Simulation summary

Within ωB97X-D3(BJ), the gas-phase protolysis Ru(Me-amd)2(CO)2 + HCOOH → Ru(Me-amd)(HCOO)(CO)2 + HMe-amd (HMe-amd: N,N'-dimethylacetamidine, Me-amd: N,N'-dimethylacetamidinate) is found to have a r_H–N (new bond in product 2) of 1.00 angstrom and a Mayer bond order of the new H-N bond in the second product of 0.97.
Within ωB97X-D3(BJ), the transition state of the gas-phase protolysis Si(CH3)3(N(CH3)2) + PH3 → CH3Si(CH3)2PH2 + HN(CH3)2 (via the spin-singlet route) is found to have an incipient H–N bond distance of 1.05 angstrom and a Mayer bond order of the incipient H···N bond of 0.78.
the product complex of the gas-phase silylation Sc(Me-amd)3 + SiH4 → Sc(Me-amd)2(SiH3) + HMe-amd (singlet; HMe-amd: N,N'-dimethylacetamidine, Me-amd: N,N'-dimethylacetamidinate) was studied in ωB97X-D3(BJ), where its distance between the H and N atoms that become bonded in the reaction equals 1.01 angstrom and its MBO of the H–N bond that forms in the reaction equals 0.91.
the transition state of the gas-phase protolysis Ni(Me-amd)2 + HI → Ni(Me-amd)I + HMe-amd (singlet path, step 2 of 2; HMe-amd: N,N'-dimethylacetamidine, Me-amd: N,N'-dimethylacetamidinate) was studied in ωB97X-D3(BJ) (remark: spin-contaminated), where its distance between the H and N atoms that become bonded in the reaction equals 1.03 angstrom and its MBO of the H–N bond that forms in the reaction equals 0.86.